Simulation summary

Zr2ScRh3 in Immm
functional: r²SCAN
density: 8.422 g/cm³
⟨dNN⟩: 2.704 Å
a: 3.250 Å
b-axis length: 4.389 Å
c: 14.82 Å
mean distance between the scandium site and the 8 closest atoms: 2.717 Å